Relaxed structures from a DFT study of interstitial Au in B4C (Cm)

They can include metastable forms and reference structures, such as a clean host or a free molecule. Learned potentials proposed many of the starting structures, and made any amorphous part.

A periodic cell (AuB96C24, charge -2, net moment 1 μB), relaxed in r2SCAN with forces of up to 0.40 eV/Å left:
121
Lattice="-4.8622 0 8.8409 -8.7521 -5.594 -0.0004 8.7521 -5.594 0.0004" pbc="T T T"
B 0.075 -11.113 0.018
B 4.319 -8.407 0
B 0.011 -5.548 0.042
C 1.757 -5.544 0.004
B -3.327 -7.011 0.517
B 5.23 -6.977 0.528
B 0.913 -6.929 0.534
B 5.329 -4.276 0.515
B -3.541 -4.245 0.547
B 0.888 -4.137 0.536
B 0.673 -1.51 0.58
B 0.631 -9.494 0.683
B -1.946 -9.319 1.333
B -1.841 -7.53 1.358
B 2.407 -6.442 1.372
B 2.417 -4.654 1.36
B 3.917 -3.756 1.439
B -2.021 -3.713 1.362
B -2.043 -1.918 1.352
B -0.616 -10.297 1.488
B -4.54 -7.666 1.474
B 3.809 -7.443 1.453
B -0.499 -6.466 1.471
B -0.559 -4.657 1.466
B -6.483 -4.393 1.476
B -4.973 -3.62 1.525
B -0.665 -0.918 1.526
Au -6.098 -6.563 1.592
B -3.197 -7.004 2.291
B 5.319 -6.983 2.285
B 0.987 -6.945 2.304
B -3.453 -4.253 2.301
B 5.411 -4.261 2.277
B 0.965 -4.132 2.295
B 0.844 -9.68 2.414
B 0.693 -1.395 2.427
B -2.414 -8.436 2.803
B 1.851 -5.54 2.822
B -2.572 -2.817 2.808
B -4.174 -8.456 2.945
B 0.042 -5.554 2.942
B -8.845 -5.552 2.973
B -4.339 -2.784 2.951
C -3.353 -5.651 3.11
C 5.495 -5.618 3.092
B -7.149 -5.465 3.053
C 1.094 -8.271 3.175
B -4.856 -5.749 3.21
C 1.118 -2.8 3.159
B -0.256 -2.727 3.5
B 4.152 -5.59 3.574
B -0.225 -8.339 3.66
C -1.559 -8.395 4.14
C 2.822 -5.57 4.104
C -1.586 -2.823 4.05
C -6.011 -5.52 4.159
B -6.733 -8.372 4.435
C -4.983 -8.375 4.413
C -9.473 -5.585 4.41
B -2.486 -5.583 4.443
C -0.708 -5.57 4.424
C -5.06 -2.781 4.44
B -2.41 -0.021 4.412
B 1.975 -8.349 4.473
B -1.496 -1.462 4.889
B -1.524 -9.764 4.961
B -1.562 -7.011 4.984
B -5.882 -6.913 4.959
B 2.845 -6.923 4.99
B -5.897 -4.203 4.996
B 2.885 -4.211 4.965
B -1.559 -4.147 4.968
B -8.738 -6.513 5.723
B -2.949 -10.305 5.825
B -4.362 -9.278 5.804
B -7.315 -7.476 5.841
B -4.378 -7.469 5.789
B -0.058 -6.473 5.803
B -8.764 -4.699 5.765
B -0.051 -4.666 5.799
B -4.411 -3.685 5.815
B -4.398 -1.903 5.793
B -2.941 -0.966 5.769
B 1.388 -7.442 5.895
B -2.989 -6.477 5.893
B -2.995 -4.664 5.885
B -7.357 -3.674 5.876
B 1.418 -3.692 5.862
B -1.357 -1.5 6.606
B -5.811 -9.783 6.705
B -1.503 -7.031 6.743
B -5.826 -6.944 6.701
B 2.92 -6.94 6.737
B -10.169 -4.181 6.673
B -5.858 -4.191 6.727
B -1.512 -4.126 6.759
B -11.054 -5.731 7.113
B -4.94 -8.338 7.246
B -9.309 -5.636 7.174
B -0.613 -5.58 7.232
B -6.717 -8.389 7.313
B -4.981 -2.79 7.258
B -2.397 -5.572 7.357
B -6.784 -2.779 7.352
C -1.441 -8.419 7.529
C -5.715 -5.574 7.548
C 3.064 -5.544 7.552
C -1.407 -2.749 7.587
B -7.057 -5.573 8.016
B 1.717 -5.607 8.008
B -2.768 -8.862 8.135
B -2.739 -2.241 8.221
B -11.844 -6.12 8.535
C -8.397 -5.617 8.515
C 0.374 -5.629 8.499
C -4.097 -8.233 8.581
C -4.094 -2.826 8.552
B -9.132 -8.426 8.802
C -7.405 -8.425 8.793
C -11.774 -4.648 8.783
C -7.537 -2.808 8.832
